DFT (r2SCAN) predicts that Ni5SnP (nickel tin phosphide) in P4/mmm, no. 123 has an interband contribution to ε2 at 3 eV of 9.4 and an interband contribution to ε2 at 5 eV of 7.5.
DFT (r2SCAN) predicts that LaY2In2 intermetallic in Cmcm, no. 63 has an interband contribution to ε2 at 0.5 eV of 41, an interband contribution to ε2 at 0.75 eV of 29, an interband contribution to ε2 at 1 eV of 40, an interband contribution to ε2 at 1.25 eV of 38, an interband contribution to ε2 at 1.5 eV of 34 and an interband contribution to ε2 at 2 eV of 22.
DFT (r2SCAN) gives Zr5Ti intermetallic in Amm2, no. 38 an interband contribution to ε2 at 3 eV of 15 and an interband contribution to ε2 at 5 eV of 7.8.
DFT (r2SCAN) predicts that Nb6VCr intermetallic in I4/mmm, no. 139 has an interband contribution to ε2 at 0.5 eV of 150, an interband contribution to ε2 at 0.75 eV of 91, an interband contribution to ε2 at 1 eV of 49, an interband contribution to ε2 at 1.25 eV of 35, an interband contribution to ε2 at 1.5 eV of 32 and an interband contribution to ε2 at 2 eV of 26.
DFT (r2SCAN) gives Pd8AgSi2 (palladium silver silicide) in Immm, no. 71 an interband contribution to ε2 at 3 eV of 10 and an interband contribution to ε2 at 5 eV of 5.0.
r²SCAN+rVV10 gives KCuScSe3 (potassium copper scandium selenide) in P2_1/m, no. 11 an interband contribution to ε2 at 3 eV of 3.4 and an interband contribution to ε2 at 5 eV of 5.7.
DFT (r2SCAN) predicts that HfTaAlC in P-6m2 has an interband contribution to ε2 at 3 eV of 14 and an interband contribution to ε2 at 5 eV of 9.7.
DFT (r2SCAN) gives HfTaAs in Pnma an interband contribution to ε2 at 0.5 eV of 68, an interband contribution to ε2 at 0.75 eV of 41, an interband contribution to ε2 at 1 eV of 31, an interband contribution to ε2 at 1.25 eV of 27, an interband contribution to ε2 at 1.5 eV of 24 and an interband contribution to ε2 at 2 eV of 23.